DFT results

We ran MACE-MPA-0 (machine-learned potential) on cubic Nb8Ti3AlMo4 (Pm-3m) and found that its volume is 17 Å³/atom.
We ran MACE-MPA-0 (machine-learned potential) on tetragonal ordered Mg0.5Hg0.5SnAs2 (I-4) and found that its volume is 29 Å³/atom.